Simulation summary

Compound, Symmetry, Case, Theory, Remark, Result
In-Ga-O in the amorphous phase (In:Ga at. ratio 1:5), -, "Ga atom (bonded to 5 O at 1.87 to 2.13 Å), defect-free, quenched sample 5", LAK on r2SCAN geometries, such values missed their lab check; a learned potential made the glass, ⁷¹Ga C_Q -11.8 MHz
polar Pca2₁ phase of Hf0.5Zr0.5O2 with 6.25 cat.% K and compensating vacancies on 4.69% of O sites, -, "stress-free, one quasi-random Hf15Zr15K2O61 cell", LDA, a more distorted form of the stress-free polar phase is lower, "tr(ε^S)/3 (static, relative) 22.0; low-frequency dielectric constant along [100], the long axis, at constant strain 20.0; static relative permittivity εr along the b axis at constant strain 22.7; clamped static relative permittivity along the polar axis c 23.4"
polar orthorhombic (Pca21) ZrO2 with Ca on 6.25% of the cation sites and Nb on 12.5% of the cation sites, -, "stress-free, one quasi-random Zr26Nb4Ca2O64 cell, uniform polarization reversal through the tetragonal structure", HSE06 on r2SCAN+rVV10 geometries, -, calculated band gap Eg (at the transition state) 4.63 eV
alpha-germanium, -, "In-vacancy complex (InGe–VGe), at the measured lattice, charge -2, spin 1/2, about C2h symmetry, nucleus: Ge with 4 Ge at 2.45 to 2.48 Å, 4.16 Å from the atom with the most spin, mean of 4 alike", PBEsol on HSE06 geometries, probably depends on the cell's size; sensitive to the k-mesh, local spin population from Voronoi analysis 0.010 electrons
enol H(hfac) adsorbate on clean Ti(0001), -, "coverage 0.84 per nm², intact", r2SCAN+rVV10, "the slab's magnetism is unchecked; the slab's magnetism is probably much exaggerated; at best metastable, as a reacted form is lower in r2SCAN+rVV10; some Bader basins are ill defined", sum of the net atomic Bader charges over the adsorbate -2.70 e
bixbyite indium(III) oxide, Ia-3, "N substituting for O neighboring W substituting for In (NO–WIn), in its lowest form at each charge", HSE06, the pair may not be bound; not checked against measurements, "biaxial strain coefficient of the defect formation energy ((001) plane, tensile positive), lowest value over all orientations, charge state +4, Fermi energy at the valence-band edge -136 meV/%; maximum dE_f/dε over defect orientations for biaxial tensile strain in the (001) plane, q = +4, EF at the VBM -63 meV/%; dE_f/dε for uniaxial stress ∥ [110] (ε > 0 in tension, q = +4, EF = E_VBM, min. over orientations) -62 meV/%; max. dE_f/dε over orientations (uniaxial stress ∥ [110], tensile ε > 0, q = +4, EF = E_VBM) 9 meV/%"
"Cl loss from Ti(CH3)Cl2* to give Ti(CH3)Cl* and Cl* on Si-terminated C49-TiSi2(021) (a axis shortest, b axis longest)", -, -, optB88-vdW//rev-vdW-DF2, "the same calculation in rev-vdW-DF2 missed its lab check; the surface itself rearranges; the saddle has no imaginary mode on a rigid slab; the barrier may be far too high, as the path may not begin at the reactant's lowest pose; the saddle is mainly another motion than the bond's breaking", "ETS − EIS, with the adsorbed reactant as initial state 0.62 eV"
interstitial Ag atom in a-SiOₓ (x = 1.5), -, Fermi level at mid-gap, PBEsol on r2SCAN geometries, not checked against measurements; the glass is a bond-switching model; charge or spin leaves the guest in some cells, most stable charge state 0.00 e
2H-aluminum nitride, -, "Ta substituting for Al (TaAl), charge 0, spin 1, about C3v symmetry, nucleus: N with 3 Al at 1.86 to 1.89 Å and 1 Ta at 2.04 Å, 2.04 Å from the atom with the most spin, mean of 3 alike", HSE06, -, smallest-magnitude principal value of the ¹⁴N hyperfine tensor 1.27 MHz; ¹⁴N HFC principal value Aii (second largest in magnitude) -2.54 MHz; A(¹⁴N) principal value (largest in magnitude) -2.79 MHz; core contribution to A_iso(¹⁴N) -0.65 MHz
hydroxylated (001) surface of monoclinic HfO2 with 7.6 bridging OH groups per nm², -, "O atom (bonded to Ru, and to Hf of the surface) of intact adsorbed RuO4, coverage 0.95 per nm²", r2SCAN ΔSCF on r2SCAN+rVV10 geometries, "its lab check passed, but had no case like this; less sure, as electrons probably drifted into a level that the hole pulls down", BE(O 1s) relative to E_vac of the surface prior to adsorption (single-line experimental calibration) 537.07 eV; O 1s BE shift from the substrate signal 1.77 eV; final-state contribution to the O 1s core-level shift relative to the substrate peak -0.86 eV
bond-switching model of amorphous SiO2 at normal density, -, "reaction Si-O + HBr → Si-Br + H-O of one molecule with one Si-O bond, at one 1.63 Å bond picked for a low product, with the attacked Si bonded to 4 O, and the leaving O to 2 Si at an angle of 133° to the bond", r2SCAN on r2SCAN+rVV10 geometries, the same calculation in r2SCAN+rVV10 missed its lab check on reaction energies; the glass is a bond-switching model, "ΔE_rxn (vs. free molecule + empty glass, negative = favourable) 0.17 eV"
amorphous InGaZnO4 with 6.9 OH per nm², -, "band of the Hf-O stretch of O bonded to Hf and two Zn (mixed with the Zn-O stretch of O bonded to Hf and two Zn; skeletal bend at Zn bonded to four O; one mode per cell) at the reacting site after the step O-HfCl3* + H2O → O-HfCl2(OH)* + HCl (earlier: HfCl4 binds at O-H and loses Cl as HCl), 1.2 nm² cell", rev-vdW-DF2, "one small patch, and a learned potential made the glass; other bonds also changed, which the equation doesn't show; the product may have lower forms", average interatomic distance in the bonds that stretch 1.969 Å
the reaction 5 MoOCl4(g) + 13/2 Si2H6(g) → Mo5Si3(s) + 5 SiCl4(g) + 5 SiO(g) + 39/2 H2(g), -, -, ωB97M-V with measured sublimation enthalpies and rev-vdW-DF2's formation energy of the solid, this method missed its lab check, ΔH(298 K) of reaction -20.79 eV
gas-phase conversion of TaI5 to Ta(OOH)I4 via protonolysis by H2O2 with release of HI, -, -, ωB97X-D3(BJ), -, "d(Ta–O) of the new bond in the first product 1.96 Å; BO_Mayer(Ta–O) of the new bond in product 1 1.37; q_Ta (Hirshfeld, product 1) 0.41 e; new H–I bond length in the second product 1.61 Å; second-product Mayer bond order for the newly created H–I bond 0.99"
precursor complex in the gas-phase ligand metathesis of Sn(C2H5)Cl3 with Zn(C2H5)2 giving Sn(C2H5)2Cl2 and Zn(C2H5)Cl, -, singlet, ωB97M-V//ωB97X-D3(BJ), not checked against measurements, enthalpy change from the free reactants at 298 K -26.5 kJ/mol
monoclinic ZrO2, P21/c, "Ir on Zr's site, charge +2, spin 3/2, about C1 symmetry, nucleus: O with 1 Ir at 1.98 Å and 3 Zr at 2.23 to 2.42 Å, 1.98 Å from the atom with the most spin", HSE06, -, oxygen-17 hyperfine interaction tensor eigenvalue closest to zero 4.40 MHz; ¹⁷O principal hyperfine coupling constant (middle by magnitude) -4.66 MHz; ¹⁷O HFC principal value Aii (greatest in magnitude) -13.1 MHz; core correction A1c to the ¹⁷O Fermi-contact hyperfine coupling 5.77 MHz
niobium metal, Im-3m, "Mo solute substituting for Nb at the edge dislocation with Burgers vector 1/2⟨111⟩, Burgers vector 1/2⟨111⟩, line along ⟨112⟩, glide plane (110), one defect per 8.0 Å of line", r2SCAN on PBEsol geometries, "this method missed its lab check in other metals; only the best place tried, as it's hardly bound or is repelled", "defect–dislocation interaction energy, with attraction counted as positive 0.00 eV"
FeCl2(10-14), -, "reaction Fe* + Cl* + CH4(g) → Fe(CH3)* + HCl(g) at a top Fe atom (originally bonded to 5 Cl), 1.50 nm² cell", r2SCAN+rVV10, not checked against measurements, ligand uptake energy (negative = exothermic) 2.46 eV
gas-phase protolysis Sc(MeCp)3 + HCOOH → Sc(HCOO)(MeCp)2 + MeCpH, -, MeCpH: 1-methylcyclopentadiene, ωB97X-D3(BJ), -, "ΔS‡ (298 K, 1 bar, singlet path, vs. separated reactants) -184.2 J/(mol K); ZPVE term in the enthalpy barrier for the singlet channel with respect to infinitely separated reactants -9.4 kJ/mol"
"amorphous multicomponent oxide with In, Ga and Zn cations in a mole ratio of 4:2:3", -, "O atom (bonded to 2 In and 1 Zn; 2.97 Å from the defect) at an O vacancy with one H 2.2 Å away (charge -1; as H on metal; the missing O was bonded to 1 In, 1 Ga and 2 Zn; the metals nearest to the vacant site are Zn at 1.4 Å, Ga at 1.5 Å, Zn at 2.0 Å, In at 2.4 Å and Zn at 3.4 Å)", HSE06 on r2SCAN geometries, "such values missed their lab check; a learned potential made the glass; it may ionize in a larger cell; metals trap two of the electrons, and in HSE06 such forms are almost never as stable as charge +1", C_Q (e²qQ/h) of ¹⁷O 5.43 MHz
otherwise clean GaAs(110), -, "reaction H* + H* → H2(g) (recombinative desorption) at two bonded surface atoms (Ga-H and N-H), 1.35 nm² cell", r2SCAN+rVV10, -, q_Bader of the reacting N atom at the TS -1.50 e; q_Bader of the reacting Ga atom at the TS 1.02 e
reaction ZrHCpCl2* + H* → ZrCpCl2* + H2* on Al-terminated D023-ZrAl3(110), -, -, rev-vdW-DF2, this method puts whole depositions too far uphill, ΔE of reaction with adsorbates at infinite separation 0.68 eV
a Ge dangling bond (backed by three Si) near the interface of SiO2 on relaxed Si0.75Ge0.25(001), -, "0.5 Å into the Si0.75Ge0.25 from interface 2, total charge 0, reaction: Ge• + HF → Ge-F + H", HSE06, one path at one site in one model; not checked against measurements, barrier for the forward reaction 2.12 eV; backward barrier 0.48 eV; reaction energy 1.64 eV
atom of carbon bound to the silicon-terminated (10-12) face of TaSi2 already covered with 5.9 oxygen atoms per square nanometer, -, 1.53 nm² cell, RPBE//rev-vdW-DF2, the same calculation in rev-vdW-DF2 missed its lab check on clean surfaces; the surface itself rearranges, formation energy relative to CH4(g) and H2(g) 1.85 eV; coverage-induced change in adsorption energy from the clean surface (positive if weaker) -0.41 eV
"orthorhombic (oIII, Pca2_1) ZrO2 with 3.12% of its oxygen sites left vacant without charge compensation", -, "clamped to the polar phase's (111) plane at +2% biaxial strain, in its own lowest orientation, Zr32O62 cell", r2SCAN+rVV10, -, average Bader charge per Zr atom 2.62 e; average Bader charge per O atom -1.35 e
3C-SiC, F-43m, "Zn on Si's site, 3C polytype, charge +1, spin 3/2, about Td symmetry, nucleus: C with 4 Si at 1.89 Å, 2.95 Å from the atom with the most spin, mean of 12 alike", HSE06, -, "A_iso(¹³C) 3.22 MHz; dipolar part of the ¹³C hyperfine interaction, (A∥ − A_iso)/2 1.93 MHz; local spin population from Voronoi analysis 0.051 electrons; l = 0 projected spin population in the atom's PAW sphere 0.002 electrons; Np↑ − Np↓ in the atom's PAW sphere 0.031 electrons"
HZO, Pc, "La substituting for Zr neighboring Ti substituting for Hf (LaZr–TiHf), an ordered alloy, in its lowest form at each charge", DD-r2SCAN, the pair may not be bound; the supercell may bias an open shell's anisotropy; not checked against measurements, "dE_f/dε_∥ ((001) biaxial strain, tension positive, charge state -3, EF = E_VBM) -296 meV/%; strain coefficient of the formation energy for uniaxial stress along [100], tension positive, charge state q = -3, EF = VBM -16 meV/%"
amorphous GeSe2, -, "reaction Se-Se + HBr → Se-Br + H-Se of one molecule with one Se-Se bond, at one 2.41 Å bond picked for a low transition state, with the attacked Se bonded to 1 Ge and 1 Se, and the leaving Se to 1 Ge and 1 Se at an angle of 86° to the bond, before the molecule comes", r2SCAN+rVV10, a learned potential made the glass, net charge on the attacked Se by Bader partitioning -0.24 e; QTAIM charge of the leaving Se atom -0.33 e
aqueous cleavage of the Si-Sb bond of SiF3-SbH2 (a cluster model of antimony-doped silicon) by HF, -, "3 further explicit waters, etchant at 1 mol/L, associative path", DLPNO-CCSD(T)/CBS//B3LYP-D4 plus ωB97M-V/SMD solvation, this method missed its lab check; the change with temperature is unreliable, log10(k_Eyring/s⁻¹) per bond at 80 °C with 1 mol/L etchant 0.1
the reaction SiCl3F* → SiCl2F* + Cl* on Si-terminated HfSi(210) (axes b < c < a), -, -, optB88-vdW//rev-vdW-DF2, the same calculation in rev-vdW-DF2 missed its lab check; the saddle is mainly another motion than the bond's breaking, "ETS − EIS, with the adsorbed reactant as initial state 0.20 eV; saddle-point energy with respect to the gaseous reactant -0.49 eV"
"shorted parallel-plate capacitor made of (0001)-oriented WZ Al0.67Sc0.33N and (111)-oriented, tantalum-terminated TaN electrodes", -, "8 cation planes thick, ordered alloy with zigzag chains of the rarer cation, rock-salt TaN strained to fit the film, abrupt single-domain model, polarized from bottom to top, with one N vacancy in the outermost layer at the top interface, one per 55 Å², neutral cell, planes counted from the interface that the polarization points away from", r2SCAN+rVV10, not checked against measurements; the electrode is strained by up to 5.4%; an electrode reconstructed, "shift of the local bands in cation layer 7 caused by the defect, measured from the Fermi energy -0.11 eV; shift of the local bands in cation layer 8 caused by the defect, measured from the Fermi energy -0.19 eV"
corundum (aluminum oxide), -, "Zn substituting for Al neighboring Zn substituting for Al (ZnAl–ZnAl), charge -1, spin 1/2, about C1 symmetry, nucleus: Zn with 6 O at 1.92 to 2.16 Å, part of the defect, 2.08 Å from the atom with the most spin", DD-PBE0 on HSE06 geometries, "HSE06, which gave the structure, may spread the hole too far", ⁶⁷Zn quadrupolar coupling constant CQ 20.7 MHz; local spin population from Voronoi analysis 0.064 electrons